{"compound": "non-crystalline Fe–Hf–P (72 at.% Fe, 16 at.% Hf and 12 at.% P)", "method": "DFT (r2SCAN)", "remark": "a learned potential made the glass", "density (d) [g/cc]": 9.012, "mean coordination": 12.2, "bond length (mean) [angstrom]": 2.663, "energy of formation from the elements [eV per atom]": -0.144}
{"compound": "glassy Si-Al-O-N (cation ratio Si:Al = 84:16, N/(N+O) = 0.48)", "method": "r²SCAN+rVV10", "remark": "a learned potential made the glass", "density (d) [g/cc]": 2.856, "E [GPa]": 173, "mean number of nearest neighbours around a cation": 4.04, "bond length (mean) [angstrom]": 1.715, "energy of formation from the elements [eV per atom]": -1.98}
{"compound": "glassy Hf-Si-O-N (cation ratio Hf:Si = 57:43, N/(N+O) = 0.12)", "method": "r²SCAN+rVV10", "remark": "a learned potential made the glass", "density (d) [g/cc]": 6.566, "E [GPa]": 121, "mean number of nearest neighbours around a cation": 5.29, "bond length (mean) [angstrom]": 1.968, "energy of formation from the elements [eV per atom]": -3.11}
{"compound": "glassy Si0.45Al0.28Sr0.27Ox", "method": "a learned potential", "mass per unit volume [g/cc]": 3.072, "number density n [atoms/nm³]": 69.14, "mean cation co-ordination number": 4.828}
{"compound": "amorphous Fe60Co14Sc14B12", "method": "DFT (r2SCAN)", "remark": "a learned potential made the glass", "density (d) [g/cc]": 6.619, "mean coordination": 12.2, "bond length (mean) [angstrom]": 2.601, "energy of formation from the elements [eV per atom]": -0.0115}
{"compound": "non-crystalline Ni–Co–B (56 at.% Ni, 25 at.% Co and 19 at.% B)", "method": "DFT (r2SCAN)", "remark": "a learned potential made the glass", "density (d) [g/cc]": 8.425, "mean coordination": 12.0, "bond length (mean) [angstrom]": 2.394, "energy of formation from the elements [eV per atom]": -0.00490}
{"compound": "glassy Ag–Sb–Se (22 at.% Ag, 6 at.% Sb and 72 at.% Se)", "method": "r²SCAN+rVV10", "remark": "a learned potential made the glass", "density (d) [g/cc]": 5.656, "E [GPa]": 24.0, "mean coordination": 3.34, "bond length (mean) [angstrom]": 2.615, "energy of formation from the elements [eV per atom]": 0.0152}
{"compound": "amorphous Hf53Mg47 oxide", "method": "r²SCAN+rVV10", "remark": "a learned potential made the glass", "density (d) [g/cc]": 7.266, "E [GPa]": 148, "mean number of nearest neighbours around a cation": 5.72, "bond length (mean) [angstrom]": 2.078, "energy of formation from the elements [eV per atom]": -3.42}
{"compound": "glassy Hf-La-O-N (cation ratio Hf:La = 58:42, N/(N+O) = 0.1)", "method": "r²SCAN+rVV10", "remark": "a learned potential made the glass", "density (d) [g/cc]": 7.980, "E [GPa]": 109, "mean number of nearest neighbours around a cation": 6.35, "bond length (mean) [angstrom]": 2.287, "energy of formation from the elements [eV per atom]": -3.52}
{"compound": "glassy Hf-Zr-Si-O-N (cation ratio Hf:Zr:Si = 61:23:16, N/(N+O) = 0.39)", "method": "r²SCAN+rVV10", "remark": "a learned potential made the glass", "density (d) [g/cc]": 7.984, "E [GPa]": 160, "mean number of nearest neighbours around a cation": 5.75, "bond length (mean) [angstrom]": 2.093, "energy of formation from the elements [eV per atom]": -2.78}
{"compound": "amorphous Ge47S53", "method": "r²SCAN+rVV10", "remark": "a learned potential made the glass", "density (d) [g/cc]": 3.500, "E [GPa]": 32.4, "mean coordination": 2.90, "bond length (mean) [angstrom]": 2.351, "energy of formation from the elements [eV per atom]": -0.188}
{"compound": "glassy Co–B–P (60 at.% Co, 28 at.% B and 12 at.% P)", "method": "DFT (r2SCAN)", "remark": "a learned potential made the glass", "density (d) [g/cc]": 7.540, "mean coordination": 11.1, "bond length (mean) [angstrom]": 2.327, "energy of formation from the elements [eV per atom]": -0.114}
{"compound": "glassy Ge–Se (44 at.% Ge and 56 at.% Se)", "method": "r²SCAN+rVV10", "remark": "a learned potential made the glass", "density (d) [g/cc]": 4.621, "E [GPa]": 23.4, "mean coordination": 2.87, "bond length (mean) [angstrom]": 2.464, "energy of formation from the elements [eV per atom]": -0.156}
{"compound": "glassy Zr-Al-O-N (cation ratio Zr:Al = 87:13, N/(N+O) = 0.14)", "method": "r²SCAN+rVV10", "remark": "a learned potential made the glass", "density (d) [g/cc]": 5.407, "E [GPa]": 149, "mean number of nearest neighbours around a cation": 6.20, "bond length (mean) [angstrom]": 2.113, "energy of formation from the elements [eV per atom]": -3.30}
{"compound": "glassy Ge–Te–Se (33 at.% Ge, 31 at.% Te and 36 at.% Se)", "method": "r²SCAN+rVV10", "remark": "a learned potential made the glass", "density (d) [g/cc]": 4.792, "E [GPa]": 18.5, "mean coordination": 2.66, "bond length (mean) [angstrom]": 2.509, "energy of formation from the elements [eV per atom]": -0.0788}
{"compound": "glassy Hf0.73Sr0.27Ox", "method": "r²SCAN+rVV10", "remark": "a learned potential made the glass", "density (d) [g/cc]": 8.080, "E [GPa]": 117, "mean number of nearest neighbours around a cation": 6.40, "bond length (mean) [angstrom]": 2.240, "energy of formation from the elements [eV per atom]": -3.65}